Computed values

## TaB2 (P6/mmm), interstitial Cl, most stable site, Cl next to 1 B, Cl taken from Cl2 gas
PBEsol on rescaled r²SCAN geometries results
remark: not checked against measurements; the real crystal is probably full of vacancies, unlike this ideal one; the small cell strains the interstitial, raising its energy
solution energy (without zero-point energy): 10.96 eV
solution energy (with zero-point energy from r2SCAN): 11.03 eV

## ZrSi2 (Cmcm), interstitial Ge
r²SCAN results
remark: not checked against measurements; it pushes an atom of Si off its site
solution energy (against bulk Ge): 3.28 eV